Calculated properties

| Compound | Case | Method | Remark | Stable charge across the gap of Si0.75Ge0.25 [e] |
|---|---|---|---|---|
| Si dangling bond (backed by two Si and one Ge) with added F near the interface of nitrided SiO2 on Si0.75Ge0.25(110) strained to Si | distance from interface 1 into the Si$_{0.75}$Ge$_{0.25}$: 0.7 Å | HISS | one site in one model; shallow levels aren't counted; a lower structure may be missing | 0.00 |
| B_Si–H complex near the interface of HfO$_2$/SiO$_2$ on Si$_{0.75}$Ge$_{0.25}$(001) strained to Si | depth 7.3 Å in Si$_{0.75}$Ge$_{0.25}$ from interface 1, upper Si$_{0.75}$Ge$_{0.25}$(001)/SiO$_2$ interface | HISS | one site in one model; shallow levels aren't counted | 0.00 |